Computed values

Crystal & System & Theory & Remark & 2D density of Sc(film)···Nb(electrode) close contacts [per nm²] & Shortest distance from a film scandium atom to an electrode niobium atom [Å] & Average length of interfacial contacts between Sc atoms of the film and Nb atoms of the electrode [Å] \\
\hline
zero-bias junction of w-Al$_{0.86}$Sc$_{0.14}$N(0001) with Nb-terminated NbN(111) on both sides & single-domain film 8 cation planes thick, atomically sharp contacts, less abundant cation ordered in zigzag chains, rock-salt NbN strained to match the film, interface at the head of the polarization vector & r²SCAN+rVV10 & not checked against measurements & 4.9 & 2.86 & 3.34 \\